Computed values

Rh2O3(II)-type Ga₂O₃ (ε_[001] = -1%, uniaxial) was studied in DFT-HSE06, where its lattice parameter along the a axis equals 7.387 angstrom, its unit cell dimension b equals 4.995 angstrom, its lattice parameter c equals 5.054 angstrom, its density equals 6.676 g/cm^3, its mean distance to the closest neighbouring atom equals 1.929 angstrom and its minimum distance from O to its nearest neighbors equals 1.921 angstrom. As measured, unstrained Ga2O3 (α (corundum type), R-3c) has a density of 6.4762 g/cm³ (297 K, X-ray density). AtBa₂CsO₆ (R3̄) was studied in HISS, where its lowest zone-center optical phonon frequency (negative if imaginary) equals 66.77 cm-1. Within DFT (LDA), AuCuNi₂ (P4/mmm) is found to have a density of states within about 0.2 eV of the Fermi energy of 1.240 states/eV per atom, an avg. Fermi velocity vF of 2.608 10⁵ m/s, a spin polarisation near the Fermi level of -47.84 % and a largest local spin magnetic moment μ_spin of 0.330 μ_B. B₂NP (P4̄m2) ((001) plane strained biaxially by +1.6%) was studied in GFN1-xTB (tight binding), where its average volume per atom equals 9.1 Å^3/atom.